Computed values

Q: What does PBE0-D3(BJ) give for the gas-phase reaction GaH2(iBu) → GaH2 + iBu (remark: not checked against measurements)?
A: The enthalpy of bond dissociation at 298 K is 290.7 kJ mol⁻¹ and the molar reaction entropy Δ_rS_m at 298 K and 1 bar is 175 J/(mol K).

Q: What does transition-state theory on HSE06-D3(BJ)//r2SCAN+rVV10 give for pyridine adsorbed on hydroxylated (-111) surface of monoclinic ZrO2, with 4.5 bridging OH groups per nm² (1.33 nm² supercell, gas pressure 10 Pa) (remark: not checked against measurements; includes a rearrangement of the surface)?
A: The log10 of the equilibrium fractional coverage of the molecular (non-dissociated) precursor state at 250 °C, ignoring its reactions is -0.7.

Task: estimate the rev-vdW-DF2 result for P(CH3)3 adsorbed on Al-terminated θ-CuAl2(001) precovered with 10.9 Al per nm² (cell cross-section 1.46 nm^2).
Answer: shortest adsorbate-to-substrate P–Al bond distance 2.43 Å and longest C–P bond in the adsorbed species 1.83 Å

Task: estimate the detailed balance with unit sticking on rev-vdW-DF2 result for SiO* on tetragonal MoSi2(110) (Mo/Si termination) (remark: this method missed its lab check on binding energies).
Answer: log10 k_des(200 °C) in s⁻¹ -8.1, log10 k_des(300 °C) in s⁻¹ -3.8 and log10 k_des(400 °C) in s⁻¹ -0.8

Q: What does r2SCAN give for an O atom (bonded to 1 In, 1 Ga and 2 Zn; 3.44 Å from the defect) at an O vacancy (charge +2; the missing O was bonded to 2 In, 1 Ga and 1 Zn; nearest metals Zn at 2.5 Å, In at 2.5 Å, Ga at 2.7 Å, In at 2.8 Å and Zn at 3.1 Å) in am-InGaZnO4 (remark: not checked against measurements; a learned potential made the glass; without the cell's charged background, about 0.2 eV higher per unit of positive charge; with the core hole its sign may differ)?
A: The O 1s binding energy shift without final-state effects, relative to the O average in the defect-free film is -0.01 eV and the defect-induced initial-state shift in the O 1s binding energy of the same atom is 0.17 eV.

Q: What does optB88-vdW//rev-vdW-DF2 give for the reaction TaBr5* + AlCl2* → TaBr4* + AlBrCl2* on Al-terminated Al3Ta(110) (remark: this method puts whole depositions too far uphill)?
A: The reaction energy for separately adsorbed reactants and products is -1.59 eV.

Task: estimate the LAK on r2SCAN geometries result for a Ga atom (bonded to 4 O at 1.83 to 1.87 Å) in amorphous mixed oxide of indium, gallium and zinc in the atomic proportions 3:2:1 (defect-free, melt-quenched sample 1) (remark: such values missed their lab check; a learned potential made the glass).
Answer: ⁷¹Ga quadrupolar coupling constant C_Q -14.9 MHz

Q: What does ωB97M-V//ωB97X-D3(BJ) (ωB97X-V for some structures) give for the gas-phase oxygen transfer Ru(C6H6) + N2O → RuO(C6H6) + N2 (remark: this method missed its lab check on activation energies; DFT didn't confirm the whole path)?
A: The enthalpy of the transition state at 298 K relative to the separated reactants for step 2 of 2 on the triplet pathway is -72.1 kJ mol⁻¹.